We ran HSE06 on a sheet of BiSb3Se2Te4 (+0.8% uniaxial strain in its plane, at right angles to a shortest lattice vector) and found that its theoretical minimum vertical band gap is 1.307 eV.
When Zr2GeSiO8 in I-4, No. 82 (ε_[001] = -1.2%, uniaxial) is calculated with PBE (remark: doubtful), the harmonic mean of the directional hole effective masses is 1.502 m_0.
We ran MACE-MPA-0 (machine-learned potential) on HfZrS3O in Immm, No. 71 (ordered, space group Imm2, 57% unlike pairs) and found that its mean atomic volume is 20.3 Å³ per atom.
We ran r2SCAN on Si7C in Amm2 (-2.4% biaxial strain in the (001) plane) and found that its lattice constant a is 3.556 Å, its unit-cell parameter b is 7.178 Å, its c-axis length is 10.57 Å, its ρ_calc is 2.567 g/cm^3, its ⟨dNN⟩ is 2.123 Å and its shortest bond length from Si to its first coordination sphere is 1.977 Å.
We ran PBEsol on body-centered cubic elemental tantalum ((001) in-plane biaxial strain of +1%) and found that its N(E) within ~0.2 eV of EF is 1.318 states/eV per atom, its average electron speed at the Fermi level is 6.069 10⁵ m/s, its energy relative to the unstrained structure is 2.664 meV/atom and its ⟨σ∥⟩ (tension positive) is 2.565 GPa.
We ran PBE on RbScO2 in P63/mmc (-1.5% biaxial strain in the (0001) plane) and found that its harmonic mean of the directional hole effective masses is 1.256 m_0, its energy relative to the unstrained structure is 5.860 meV/atom and its ⟨σ∥⟩ (tension positive) is -4.039 GPa.
We ran r2SCAN+D3(BJ) on InGa3Se3S in P3m1, No. 156 and found that its harmonic mean of the directional hole effective masses is 0.297 m_0.
When CdMnS2 in Cm, No. 8 is calculated with PBEsol, the lattice constant a is 6.948 Å, the unit-cell parameter b is 12.04 Å, the c-axis length is 6.541 Å, the ρ_calc is 4.213 g/cm^3, the ⟨dNN⟩ is 2.417 Å and the β angle of the conventional unit cell is 90.03 deg.